Computed values

When a Ga atom (bonded to 4 O; 3.54 Å from the defect) at an O vacancy holding one H (charge +1; as H on metal; the missing O was bonded to 1 Ga and 2 Zn; nearest metals Zn at 1.6 Å, Zn at 1.9 Å, Ga at 2.8 Å, Ga at 3.2 Å and Ga at 3.4 Å) in amorphous Ga-Zn oxide (Ga:Zn = 1:1) is calculated with HSE06 on r2SCAN geometries (remark: such values missed their lab check; a learned potential made the glass; includes a lasting rearrangement of the glass), the C_Q (e²qQ/h) of ⁷¹Ga is -14.7 MHz.

When a Ga atom (bonded to 5 O; to 4 O without the defect; 3.00 Å from the defect) at an O vacancy holding two H (charge 0; as two H on metals; the missing O was bonded to 2 Ga and 1 Zn; nearest metals Ga at 1.7 Å, Zn at 1.8 Å, Ga at 2.1 Å, Ga at 3.0 Å and Ga at 3.3 Å) in amorphous Ga-Zn-O with Ga:Zn = 2:1 is calculated with LAK on r2SCAN geometries (remark: such values missed their lab check; a learned potential made the glass), the C_Q (e²qQ/h) of ⁷¹Ga is -11.8 MHz.